Calculations on Ge4S2SeTe (010) (P2_1/m) (d_slab = 5.9 Å) with WC (remark: doubtful: it includes the strain energy of another functional's geometry) yield a specific surface energy of 0.40 J/m2.
With GGA-PBEsol, we obtain for the (101) facet of TaNb2O6 (tantalum niobium oxide) (P4_2/mnm) (d_slab = 8.6 Å) a specific surface energy of 1.55 J/m2.
With GGA-PBEsol, we obtain for LiSbS (010) (P2_1/m) (d_slab = 19.6 Å) (remark: doubtful: the cells may differ in a second way, such as a distortion that only some of them made, so their differences needn't come from the stated change) a specific surface energy of 0.45 J/m2.
Calculations on a neutral C interstitial in LaPd2GaGe (P4/nmm) (30-atom cell, from the pure elements) with MS-B86bl (remark: doubtful: it includes the strain energy of another functional's geometry) yield an energy of formation of 2.43 eV.
Calculations on Pt2PdSe6 (platinum palladium selenide) (P-31m) with rev-vdW-DF2 yield a volume of 20.3 Å3/atom.
Calculations on the (100) facet of Sr-Zn-Sn compound SrZn2Sn2 (P2_1/m) (d_slab = 4.7 Å) with GGA-PBEsol yield an electronic DOS in a window of about ±0.2 eV centered on the Fermi energy of 0.436 states/eV per atom.
With GGA-PBEsol, we obtain for Al at the Zn position in Sc3ZnN2 (scandium zinc nitride) (P6_3/mmc) (1/8 substitution) an electronic DOS in a window of about ±0.4 eV centered on the Fermi energy of 0.499 states/eV per atom.
With HSE06 hybrid DFT, we obtain for the (001) facet of Y-Pd-Ga compound YPdGa (Pnma) (d_slab = 3.8 Å) (remark: doubtful: it includes the strain energy of another functional's geometry) a specific surface energy of 1.32 J/m2.
Calculations on Se at the Ru position in B20 ruthenium monosilicide (1/16 substitution) with GGA-PBEsol (remark: doubtful) yield an energy of substitution of 3.68 eV.
Calculations on the Au-Ag compound AuAg2 (Immm) with r2SCAN+SOC yield an electronic DOS in a window of about ±0.2 eV centered on the Fermi energy of 0.252 states/eV per atom and an average v_F of 12.06 10⁵ m/s.
Calculations on the neutral C self-interstitial in Hf6ZrC3N4 (C2/m) (relative to the pure elements, supercell of 42 atoms) with r2SCAN+SOC (remark: doubtful: it includes the strain energy of another functional's geometry) yield an energy of formation of 4.55 eV.
With revTPSS, we obtain for an isolated sheet of TiS3 (titanium trisulfide) (Cmcm) (3 layers thick) an ionization potential (IP) of 5.28 eV.
With GGA-PBEsol, we obtain for Mn4Fe3RuNi4Ga4 (P-43m) an aggregate shear-wave velocity V_S of 3.191 km/s and an elastic Debye temperature θ_D of 468.8 K.
With GGA-PBEsol, we obtain for Rb2KTa3O9 (P3m1) an average ε_∞ of 5.514, a static refractive index n(0) averaged over directions of 2.348 and a birefringence (n_e − n_o) of -0.016.
Calculations on the (11-20) surface of PdPbF6 (R-3m) (7.3 Å film) with HSE06 hybrid DFT yield a specific surface energy of 0.12 J/m2.
With r2SCAN meta-GGA, we obtain for a slab cut parallel to the (100) plane of BaYb2NiO5 (barium ytterbium nickel oxide) (≈7 Å thick, Ni → Co substitution at the outermost Ni sites) (remark: 4f levels left out) an ionization potential (IP) of 2.22 eV.
With GGA-PBEsol, we obtain for NbIr4Al5 (P4/mmm) an electronic DOS in a window of about ±0.4 eV centered on the Fermi energy of 0.288 states/eV per atom.
Measurements on undoped SrHfO3 (cubic perovskite, Pm-3m) find a band gap of 6.1 eV. With HSE06 hybrid DFT, we obtain for Co at the Hf position in tetragonal strontium hafnate (I4/mcm) (1/6 substitution) (remark: doubtful) a calculated largest energy gap near the Fermi level of 2.085 eV.
With r2SCAN meta-GGA, we obtain for a neutral Li interstitial in cotunnite-type MnF2 (Pnma) (24-atom cell) (remark: not the ground state) a net magnetic moment of the simulation cell (spin only) of 39.03 μ_B and a largest local spin magnetic moment μ_spin of 4.497 μ_B.
Calculations on Hf at the Ti position (14-fold site) in Ti-Ru-Al compound Ti4Ru5Al (P4/mmm) (doped with 12.5% hafnium) with GGA-PBEsol yield an electronic DOS in a window of about ±0.4 eV centered on the Fermi energy of 0.313 states/eV per atom.
Calculations on the (100) facet of In2AlAs3 (indium aluminum arsenide) (C2) (d_slab = 6.3 Å) with r2SCAN meta-GGA yield a specific surface energy of 0.72 J/m2.
With HSE06 hybrid DFT, we obtain for the (10-10) surface of Sc3Zn4Si2 (P-62m) (16.7 Å film) a calculated band gap E_g of 0.00 eV.
Calculations on Cd at the Ni position in nickel orthosilicate spinel (1/8 substitution) with GGA-PBEsol yield a net magnetic moment of the simulation cell (spin only) of 14 μ_B and a largest local spin magnetic moment μ_spin of 1.580 μ_B.
Calculations on W8Ge2GaSi13 (I4mm) (small pair separation) with r2SCAN meta-GGA (remark: doubtful: the reference from which the result counts may be unsound) yield a pairwise interaction energy ΔE_int (positive = repulsive) of 0.145 eV.